Relaxed structures from a DFT study of interstitial Ag at the Zn core of the 30° Shockley partial in ZnS (F-43m)

They can include metastable forms and reference structures, such as a clean host or a free molecule. Learned potentials proposed many of the starting structures, and made any amorphous part.

The defect in the dipole's cell (AgS288Zn288, net moment 1 μB), relaxed in r2SCAN:
577
Lattice="20.4859 -18.6917 0.9476 19.2474 18.6917 -1.1336 0 0 15.2456" pbc="T T T"
Zn 12.674 9.661 -0.464
Zn 25.905 9.768 -0.524
S 12.701 12.022 -0.464
S 25.898 12.076 -0.484
S 21.558 5.832 -0.37
Zn 17.111 6.574 -0.368
Zn 23.738 6.637 -0.43
S 17.104 8.917 -0.399
S 23.716 8.956 -0.442
Zn 19.305 9.705 -0.395
S 19.318 12.041 -0.371
Zn 14.92 12.787 -0.384
Zn 21.523 12.842 -0.4
Zn 21.615 3.505 -0.292
S 21.555 15.172 -0.332
Zn 17.191 15.932 -0.293
Zn 19.604 0.385 -0.103
Zn 12.992 0.325 -0.027
Zn 17.556 -2.729 0.086
Zn 24.17 -2.739 0.078
S 15.39 -3.519 0.164
S 28.765 -3.444 0.179
Zn 28.74 -5.838 0.286
S 13.266 -6.652 0.358
Zn 11.036 -2.731 0.388
Zn 31.035 -2.793 0.532
Zn 8.857 -5.835 0.558
S 35.452 -3.556 0.64
S 8.84 -3.54 0.642
Zn 29.24 0.69 0.598
Zn 4.52 -2.707 0.746
S 37.789 -0.419 0.771
Zn 35.627 0.381 0.82
S 4.586 -0.375 0.853
S 31.287 -0.436 0.895
Zn 2.427 0.409 0.921
Zn 9.14 0.304 0.964
S 35.748 2.708 0.997
Zn 4.837 3.513 1.097
Zn 31.448 3.59 1.119
S 9.327 2.674 1.221
S 31.45 5.889 1.189
S 29.253 2.864 1.334
Zn 7.124 6.585 1.251
S 11.563 5.757 1.411
Zn 27.022 6.697 1.363
S 27.012 8.998 1.375
Zn 24.814 12.871 1.432
Zn 11.575 3.367 1.46
Zn 24.895 3.538 1.531
S 18.244 5.819 1.544
S 24.856 5.855 1.473
Zn 13.769 6.535 1.49
Zn 20.434 6.606 1.533
S 13.781 8.896 1.451
S 20.415 8.937 1.509
Zn 15.988 9.673 1.504
Zn 22.61 9.737 1.468
S 16.013 12.022 1.524
S 22.613 12.061 1.498
Zn 18.224 12.811 1.538
S 16.12 2.704 1.6
S 22.741 2.72 1.623
Zn 18.302 3.483 1.624
S 18.266 15.151 1.608
Zn 20.482 15.958 1.583
S 27.314 -0.367 1.726
S 20.727 -0.401 1.818
Zn 16.311 0.371 1.811
Zn 22.885 0.399 1.797
S 14.167 -0.414 1.882
S 23.086 -15.945 2.032
S 18.685 -3.509 2
S 25.307 -3.513 2.018
Zn 27.468 -2.78 1.967
Zn 20.862 -2.731 1.977
Zn 18.71 -15.177 2.068
S 18.765 -12.846 2.134
S 25.377 -12.83 2.118
Zn 20.972 -12.058 2.104
S 20.985 -9.722 2.12
Zn 23.19 -8.954 2.123
S 16.556 -6.62 2.147
S 23.178 -6.611 2.085
Zn 25.381 -5.87 2.115
Zn 18.741 -5.836 2.087
Zn 14.259 -2.731 2.066
Zn 14.409 -12.044 2.218
S 27.624 -9.739 2.189
Zn 16.584 -8.939 2.169
S 29.858 -6.619 2.212
S 14.393 -9.736 2.254
Zn 29.841 -8.999 2.274
Zn 12.159 -5.868 2.271
S 12.125 -3.582 2.258
Zn 9.971 -8.93 2.398
S 9.955 -6.63 2.446
Zn 32.092 -5.921 2.389
S 32.136 -3.555 2.462
S 5.581 -3.506 2.639
Zn 34.379 -2.781 2.551
Zn 7.796 -2.694 2.567
S 34.534 -0.435 2.731
Zn 38.889 0.391 2.686
S 1.324 -0.394 2.82
S 7.836 -0.388 2.75
Zn 5.708 0.406 2.763
Zn 32.431 0.456 2.792
Ag 29.476 -0.979 2.883
Zn 34.706 3.529 2.913
S 5.932 2.746 3.003
S 32.489 2.75 3.022
Zn 8.204 3.432 3.112
Zn 30.348 6.675 3.105
Zn 28.133 3.617 3.241
S 8.222 5.806 3.165
S 28.145 5.912 3.25
S 10.458 8.913 3.249
Zn 10.449 6.536 3.3
Zn 25.903 9.77 3.288
S 25.897 12.077 3.327
S 12.765 2.666 3.407
S 26.013 2.744 3.448
S 14.912 5.799 3.407
S 21.556 5.833 3.441
Zn 17.11 6.575 3.443
Zn 23.735 6.636 3.379
S 17.103 8.917 3.413
S 23.715 8.956 3.368
Zn 12.674 9.659 3.352
Zn 19.304 9.706 3.416
S 12.7 12.021 3.359
S 19.318 12.041 3.44
Zn 14.92 12.786 3.432
Zn 21.523 12.843 3.411
S 19.442 2.714 3.542
Zn 14.953 3.448 3.484
Zn 21.613 3.508 3.518
S 21.555 15.173 3.479
Zn 17.193 15.931 3.523
Zn 26.157 0.441 3.632
S 10.931 -0.541 3.693
S 17.443 -0.402 3.732
S 24.027 -0.402 3.712
Zn 19.602 0.386 3.709
Zn 12.991 0.325 3.784
Zn 22.001 -15.169 3.942
S 22.003 -3.503 3.895
Zn 17.556 -2.728 3.898
Zn 24.187 -2.733 3.923
S 19.783 -15.965 3.969
S 22.065 -12.83 4.007
Zn 17.687 -12.051 4.047
Zn 24.283 -12.06 4.023
S 24.305 -9.711 4.034
Zn 19.883 -8.943 4.027
S 19.863 -6.611 3.995
S 26.527 -6.594 4.037
Zn 22.056 -5.841 3.986
S 15.39 -3.519 3.976
S 28.754 -3.442 4.004
S 15.484 -12.846 4.116
S 17.685 -9.727 4.07
Zn 26.521 -8.964 4.087
Zn 28.746 -5.879 4.101
Zn 15.439 -5.834 4.055
Zn 13.287 -8.956 4.167
S 13.265 -6.654 4.169
Zn 11.035 -2.731 4.199
S 11.08 -9.715 4.288
Zn 8.857 -5.836 4.369
Zn 31.059 -2.886 4.404
S 35.452 -3.555 4.459
S 8.84 -3.541 4.452
Zn 4.52 -2.707 4.558
S 37.789 -0.418 4.59
Zn 35.632 0.388 4.646
S 4.586 -0.374 4.665
S 31.234 -0.422 4.698
Zn 2.427 0.41 4.734
Zn 9.14 0.304 4.775
S 35.751 2.714 4.814
Zn 4.838 3.514 4.909
Zn 31.478 3.615 4.942
S 9.327 2.674 5.032
S 31.451 5.904 5.004
Zn 7.124 6.586 5.063
Zn 29.284 0.665 5.179
S 29.265 2.893 5.168
S 11.563 5.757 5.222
Zn 27.025 6.686 5.161
S 27.014 8.989 5.18
Zn 24.814 12.871 5.244
Zn 11.575 3.367 5.272
Zn 24.888 3.543 5.346
S 24.855 5.856 5.281
Zn 13.769 6.535 5.303
Zn 20.432 6.607 5.344
S 13.781 8.896 5.266
S 20.415 8.937 5.32
Zn 15.989 9.673 5.317
Zn 22.609 9.737 5.278
S 16.013 12.022 5.338
S 22.613 12.061 5.309
S 16.119 2.704 5.411
S 22.737 2.719 5.431
Zn 18.3 3.484 5.433
S 18.243 5.819 5.354
Zn 18.225 12.811 5.351
S 18.267 15.15 5.422
Zn 20.483 15.958 5.396
S 20.731 -0.4 5.625
S 27.334 -0.377 5.593
Zn 16.309 0.371 5.621
Zn 22.891 0.397 5.599
S 14.165 -0.414 5.693
S 23.086 -15.945 5.844
S 18.687 -3.507 5.811
S 25.365 -3.486 5.836
Zn 20.865 -2.73 5.789
Zn 18.716 -15.172 5.883
S 18.767 -12.842 5.947
S 25.377 -12.829 5.93
Zn 20.976 -12.053 5.916
S 20.991 -9.716 5.932
Zn 23.196 -8.945 5.936
S 23.19 -6.6 5.896
Zn 18.743 -5.834 5.899
Zn 25.393 -5.843 5.936
Zn 14.258 -2.731 5.877
Zn 27.568 -2.741 5.891
Zn 14.415 -12.036 6.031
S 27.624 -9.738 6.001
Zn 16.587 -8.936 5.98
S 16.557 -6.618 5.959
S 29.854 -6.615 6.036
S 14.394 -9.73 6.066
Zn 29.84 -8.997 6.09
Zn 12.158 -5.869 6.082
S 12.124 -3.584 6.069
Zn 9.971 -8.933 6.207
Zn 32.088 -5.923 6.215
S 9.954 -6.633 6.256
S 32.137 -3.553 6.314
S 5.581 -3.505 6.45
Zn 34.377 -2.78 6.37
Zn 7.797 -2.694 6.379
S 34.491 -0.428 6.535
Zn 38.89 0.392 6.503
S 1.324 -0.394 6.633
S 7.837 -0.388 6.561
Zn 5.709 0.406 6.574
Zn 32.398 0.469 6.703
Zn 34.712 3.533 6.732
S 5.933 2.746 6.814
S 32.487 2.763 6.846
Zn 8.204 3.432 6.923
Zn 30.349 6.682 6.927
S 8.223 5.806 6.976
Zn 28.115 3.648 7.087
S 28.141 5.931 7.063
Zn 10.449 6.536 7.111
S 10.458 8.913 7.061
Zn 25.904 9.766 7.095
S 25.898 12.074 7.136
S 12.765 2.665 7.219
S 14.913 5.797 7.219
S 21.555 5.833 7.25
Zn 23.734 6.639 7.189
S 17.104 8.916 7.224
S 23.715 8.957 7.178
Zn 12.674 9.661 7.166
Zn 19.305 9.704 7.228
S 12.7 12.022 7.178
Zn 14.919 12.79 7.244
Zn 21.524 12.842 7.222
S 26.006 2.746 7.258
Zn 14.954 3.447 7.296
Zn 21.609 3.508 7.327
Zn 17.11 6.573 7.255
S 19.32 12.04 7.252
S 21.557 15.172 7.29
Zn 17.19 15.932 7.335
S 19.439 2.714 7.351
S 10.932 -0.542 7.505
S 17.441 -0.403 7.54
S 24.016 -0.403 7.518
Zn 19.6 0.386 7.514
Zn 26.143 0.441 7.472
Zn 12.991 0.325 7.596
S 22.008 -3.503 7.704
Zn 17.555 -2.728 7.708
Zn 24.198 -2.738 7.725
S 19.784 -15.964 7.783
Zn 22.002 -15.168 7.754
S 22.065 -12.829 7.819
Zn 24.283 -12.059 7.835
S 24.306 -9.71 7.845
Zn 19.884 -8.942 7.839
S 19.865 -6.611 7.806
Zn 22.059 -5.84 7.796
S 15.389 -3.519 7.787
S 28.755 -3.447 7.828
S 15.483 -12.844 7.929
Zn 17.687 -12.05 7.859
S 17.686 -9.725 7.881
Zn 26.521 -8.959 7.899
S 26.528 -6.595 7.85
Zn 15.439 -5.833 7.867
Zn 28.738 -5.835 7.926
Zn 13.288 -8.953 7.981
S 13.265 -6.652 7.981
Zn 11.035 -2.732 8.011
S 11.08 -9.71 8.101
Zn 8.857 -5.837 8.179
Zn 30.986 -2.78 8.198
S 35.45 -3.552 8.273
S 8.84 -3.542 8.263
Zn 4.521 -2.707 8.369
S 37.774 -0.417 8.397
S 4.588 -0.374 8.476
S 31.171 -0.406 8.494
Zn 2.43 0.41 8.545
Zn 35.61 0.38 8.463
Zn 9.14 0.304 8.587
S 35.748 2.709 8.627
Zn 4.839 3.514 8.72
S 9.328 2.673 8.843
Zn 31.463 3.612 8.778
S 31.445 5.903 8.821
Zn 7.125 6.587 8.874
Zn 29.241 0.639 8.985
S 29.25 2.878 8.975
S 11.564 5.757 9.034
Zn 27.019 6.695 8.98
S 27.012 8.996 8.992
Zn 11.575 3.366 9.083
S 24.851 5.861 9.091
Zn 13.769 6.533 9.114
S 13.783 8.894 9.076
S 20.416 8.936 9.132
Zn 15.99 9.672 9.128
Zn 22.61 9.737 9.09
S 16.016 12.02 9.146
S 22.614 12.061 9.12
Zn 24.815 12.871 9.053
S 16.12 2.703 9.223
S 22.73 2.719 9.239
Zn 18.302 3.482 9.246
Zn 24.879 3.548 9.158
S 18.244 5.818 9.166
Zn 20.433 6.605 9.156
Zn 18.226 12.81 9.162
S 18.27 15.149 9.23
Zn 20.484 15.958 9.206
S 20.718 -0.403 9.432
S 27.303 -0.395 9.388
Zn 16.31 0.37 9.432
Zn 22.875 0.396 9.403
S 14.166 -0.414 9.504
S 18.685 -3.509 9.62
S 25.356 -3.492 9.649
Zn 20.864 -2.732 9.596
S 23.087 -15.945 9.655
Zn 18.711 -15.175 9.696
S 25.377 -12.83 9.741
Zn 20.974 -12.055 9.728
S 20.989 -9.719 9.744
Zn 23.194 -8.947 9.748
S 23.187 -6.603 9.708
Zn 18.742 -5.836 9.709
Zn 25.39 -5.846 9.746
Zn 27.562 -2.752 9.698
Zn 14.258 -2.731 9.688
S 18.765 -12.844 9.758
Zn 14.41 -12.039 9.848
S 27.625 -9.739 9.811
Zn 16.585 -8.938 9.792
S 16.556 -6.619 9.77
S 29.853 -6.616 9.845
S 14.392 -9.732 9.878
Zn 29.84 -8.991 9.901
Zn 12.158 -5.869 9.894
S 12.124 -3.583 9.88
Zn 9.971 -8.931 10.022
Zn 32.076 -5.887 10.021
S 9.954 -6.631 10.069
S 32.111 -3.523 10.098
Zn 34.352 -2.772 10.177
Zn 7.797 -2.694 10.19
S 5.582 -3.506 10.261
S 34.468 -0.424 10.347
Zn 38.889 0.391 10.306
S 1.324 -0.395 10.441
S 7.838 -0.388 10.373
Zn 5.71 0.406 10.386
Zn 32.326 0.422 10.458
Zn 34.689 3.52 10.543
S 5.933 2.746 10.626
S 32.476 2.735 10.658
Zn 8.205 3.432 10.734
Zn 30.343 6.679 10.746
S 8.223 5.806 10.787
Zn 28.113 3.636 10.9
S 28.136 5.928 10.871
Zn 10.449 6.537 10.922
S 10.459 8.912 10.871
Zn 25.902 9.772 10.907
S 25.897 12.078 10.948
S 12.766 2.665 11.03
S 14.914 5.797 11.031
Zn 23.733 6.639 11.002
S 17.105 8.916 11.036
S 23.715 8.958 10.99
Zn 12.673 9.665 10.972
Zn 19.306 9.704 11.04
S 12.699 12.025 10.974
Zn 14.918 12.79 11.05
Zn 21.525 12.842 11.034
S 25.993 2.749 11.061
Zn 14.954 3.447 11.108
Zn 21.613 3.505 11.142
S 21.555 5.832 11.063
Zn 17.112 6.573 11.066
S 19.32 12.04 11.063
S 21.557 15.172 11.102
Zn 17.189 15.931 11.14
Zn 26.124 0.443 11.242
S 19.441 2.713 11.165
S 10.933 -0.541 11.317
S 23.992 -0.404 11.319
Zn 19.6 0.385 11.327
S 17.441 -0.404 11.353
Zn 12.993 0.325 11.407
S 21.999 -3.507 11.514
Zn 17.554 -2.73 11.517
Zn 24.187 -2.737 11.529
S 19.784 -15.966 11.592
Zn 22.002 -15.169 11.565
S 22.065 -12.831 11.63
Zn 24.283 -12.061 11.646
Zn 19.881 -8.946 11.65
S 19.86 -6.614 11.617
Zn 22.054 -5.844 11.606
S 15.388 -3.52 11.598
S 28.756 -3.45 11.635
S 15.478 -12.853 11.741
Zn 17.681 -12.056 11.671
S 17.683 -9.73 11.692
S 24.305 -9.712 11.656
Zn 26.521 -8.961 11.708
S 26.528 -6.598 11.661
Zn 15.438 -5.835 11.678
Zn 28.739 -5.831 11.731
Zn 13.286 -8.955 11.794
S 13.264 -6.654 11.793
Zn 11.036 -2.731 11.823
S 11.079 -9.711 11.914
Zn 8.857 -5.835 11.991
Zn 30.989 -2.736 11.997
S 35.451 -3.555 12.069
S 8.841 -3.54 12.075
Zn 4.522 -2.708 12.18
S 37.782 -0.419 12.2
Zn 35.618 0.378 12.249
S 4.587 -0.375 12.287
S 31.123 -0.385 12.312
Zn 9.14 0.304 12.399
Zn 2.428 0.409 12.355
S 35.748 2.706 12.433
Zn 4.838 3.513 12.531
Zn 31.434 3.59 12.582
S 31.445 5.89 12.632
S 9.328 2.673 12.655
Zn 7.125 6.586 12.685
S 29.23 2.881 12.776
S 11.564 5.757 12.844
Zn 27.019 6.701 12.784
S 27.01 9.002 12.802
Zn 11.575 3.366 12.894
S 24.852 5.861 12.903
Zn 13.769 6.535 12.924
S 13.782 8.896 12.884
S 20.416 8.936 12.944
Zn 15.989 9.674 12.938
Zn 22.611 9.737 12.903
S 22.614 12.061 12.932
Zn 24.815 12.871 12.867
S 16.121 2.703 13.035
Zn 24.89 3.547 12.972
S 18.245 5.818 12.979
Zn 20.435 6.605 12.968
S 16.014 12.022 12.955
Zn 18.225 12.811 12.972
S 18.267 15.15 13.04
Zn 20.482 15.958 13.016
S 27.226 -0.421 13.138
S 22.737 2.719 13.056
Zn 18.303 3.482 13.059
S 20.72 -0.403 13.248
Zn 16.312 0.37 13.245
Zn 22.877 0.394 13.215
Zn 29.248 0.636 13.248
S 14.167 -0.414 13.317
S 18.68 -3.511 13.431
Zn 20.857 -2.733 13.404
S 23.087 -15.946 13.466
Zn 18.708 -15.177 13.504
Zn 20.972 -12.058 13.539
S 23.18 -6.61 13.519
Zn 18.739 -5.838 13.52
S 25.338 -3.507 13.456
Zn 14.259 -2.731 13.5
Zn 27.537 -2.748 13.475
S 18.764 -12.847 13.569
S 25.377 -12.831 13.552
S 20.986 -9.722 13.555
S 27.625 -9.74 13.622
Zn 23.191 -8.953 13.558
Zn 16.583 -8.941 13.603
S 16.554 -6.622 13.581
Zn 25.382 -5.857 13.551
Zn 14.405 -12.045 13.657
S 14.391 -9.737 13.689
Zn 29.84 -8.993 13.71
S 29.855 -6.619 13.652
Zn 12.159 -5.868 13.706
S 12.125 -3.582 13.692
Zn 9.971 -8.929 13.833
Zn 32.082 -5.901 13.819
S 9.955 -6.629 13.88
S 32.13 -3.54 13.881
Zn 34.37 -2.78 13.979
Zn 7.797 -2.694 14.002
S 5.582 -3.506 14.073
S 34.52 -0.438 14.15
Zn 38.888 0.39 14.115
S 7.837 -0.388 14.184
Zn 5.708 0.405 14.197
Zn 32.383 0.386 14.167
S 1.323 -0.395 14.252
Zn 34.684 3.512 14.346
S 5.932 2.746 14.438
S 32.479 2.706 14.455
Zn 8.204 3.431 14.546
Zn 30.349 6.685 14.548
S 8.222 5.806 14.599
Zn 28.151 3.683 14.695
S 28.134 5.964 14.685
Zn 10.449 6.535 14.733
S 10.459 8.911 14.681
S 12.766 2.666 14.842
S 14.913 5.798 14.841
S 26.023 2.761 14.874
Zn 14.954 3.448 14.919
Zn 26.107 0.45 14.976
S 19.443 2.713 14.977
S 10.932 -0.541 15.128
S 23.996 -0.404 15.148
S 17.444 -0.403 15.166
S 21.988 -3.509 15.324
S 19.783 -15.967 15.402
Zn 22.001 -15.17 15.375
S 22.064 -12.832 15.441
S 19.858 -6.616 15.429
Zn 22.051 -5.847 15.416
S 15.478 -12.859 15.55
Zn 17.679 -12.059 15.481
Zn 24.282 -12.062 15.457
S 17.681 -9.733 15.504
S 24.305 -9.713 15.467
Zn 26.522 -8.964 15.518
Zn 19.879 -8.948 15.461
S 26.529 -6.598 15.47
Zn 15.44 -5.833 15.49
Zn 13.29 -8.953 15.603
S 11.083 -9.706 15.725
